Ta(NtBu)(NEt2)3 adsorbed on bare Si(100), with buckled dimers (p(2×2)), coverage 0.42 per nm², reacted: split into TaC12H29N3 (on Si) and C4H10N (on Si), 1 Ta-N bond opened by HSE06-D3//r2SCAN+rVV10 (remark: the same calculation in r2SCAN+rVV10 missed its lab check; other products may be lower) → reactive adsorption energy relative to the gas-phase molecule (negative = exothermic) -4.14 eV
cubic GaP (F-43m, No. 216), yttrium replacing gallium at the intrinsic stacking fault on the (111) plane, q = 0 by r2SCAN (VASP) (remark: not checked against measurements) → ΔE_seg (site adjacent to the fault plane, nearest position, negative = segregation favored) -0.198 eV, change in the fault energy per 1% of sites (of the Ga sites, estimated for a dilute random solution) -3.6 mJ/m²
thermal ALD of Cu on Cu(111) from Cu(dmap)2, then (CH3)2NNH2, doses: 10 Pa for 2 s then 100 Pa for 10 s, with 5 s purges, dmap: 1-dimethylamino-2-propoxide by a mean-field microkinetic model on RPBE//rev-vdW-DF2 (worse than guessing on published processes) (remark: this model missed its lab check; the precursor already loosens a ligand as it lands; the model has no sink for the precursor's carbon, so any that stays limits growth; no growth of Cu; that may be false, as this functional puts deposition too far uphill) → net GPC (Cu, 100 °C) 0.00 atoms/nm², net GPC (Cu, 200 °C) 0.00 atoms/nm², net GPC (Cu, 300 °C) 0.00 atoms/nm², net GPC (Cu, 400 °C) 0.00 atoms/nm²
hexagonal YAgPb (P-62m, No. 189), r²SCAN geometry by HSE06 → ballistic-limit conductance per cross-sectional area, current crossing the (0001) plane 0.0812 ×10¹⁵ S/m², ballistic-limit conductance per cross-sectional area, current crossing the (10-10) plane 0.0467 ×10¹⁵ S/m², ballistic-limit conductance per cross-sectional area, current crossing the (11-20) plane 0.0463 ×10¹⁵ S/m², ballistic-limit conductance per cross-sectional area, current crossing the (10-11) plane 0.0750 ×10¹⁵ S/m²
substitutional S on the Ni site at the NiAl(110)/Ru(0001) coincidence interface, 1 solute per 0.93 nm², 8:15 surface unit cell match, twist angle 30°, Ru strain -0.2% and -2.2% by RPBE (remark: not checked against measurements; an idealized interface, with no sites tried inside the Ru; the solute relaxes over 1 Å off that site) → impurity segregation energy at the most favourable site with respect to a substitutional lattice site in bulk NiAl (negative = exothermic) -1.74 eV
arsenopyrite-type RhP2 (P21/c, No. 14) by optB88-vdW//rev-vdW-DF2 (remark: not checked against measurements) → ΔGf at T = 200 °C (harmonic, reference states: solid Rh, black P) -0.620 eV/atom, ΔGf at T = 300 °C (harmonic, reference states: solid Rh, black P) -0.613 eV/atom, ΔGf at T = 400 °C (harmonic, reference states: solid Rh, black P) -0.607 eV/atom
low-density a-InGaZnO4 (ρ = 5.24 g/cm³), Ga atom (bonded to 5 O; 2.68 Å from the defect) at an O vacancy (charge +2; the missing O was bonded to 2 Ga and 1 Zn; nearest metals Zn at 2.3 Å, Ga at 2.5 Å, Ga at 2.7 Å, In at 3.3 Å and Ga at 3.8 Å) by r2SCAN (remark: not checked against measurements; a learned potential made the glass; includes a lasting rearrangement of the glass; without the cell's charged background, about 0.2 eV higher per unit of positive charge; with the core hole its sign may differ) → initial-state Ga 1s core-level binding energy shift relative to the Ga average in the defect-free film 0.57 eV, Ga 1s binding energy shift in the initial-state approximation, relative to the same atom without the defect 0.11 eV
beta-Si3N4 (P63/m), C on N's site, 2c (on the threefold axis) N site, neutral, 1 unpaired electron, averaged over directions by PBEsol (partly with r2SCAN force constants) + T-matrix and Boltzmann transport (remark: the same calculation in r2SCAN missed its lab check; leaves out scattering by the defect's spin or reorientation; this method makes the pure crystal's conductivity far too high) → phononic thermal conductivity at room temperature with 1 × 10¹⁷ defects per cubic centimeter 163 W/(m K), κph (T = 300 K, n_def = 1 × 10¹⁸ cm⁻³) 163 W/(m K), lattice thermal conductivity (LTC) with 1 × 10^19 defects/cm^3 at room temperature 160 W/(m K), lattice contribution to the thermal conductivity at room temperature with 1 × 10²⁰ defects per cm³ 141 W/(m K), κ_lat(300 K) at a defect concentration of 1×10²¹ cm⁻³ 85.7 W/(m K)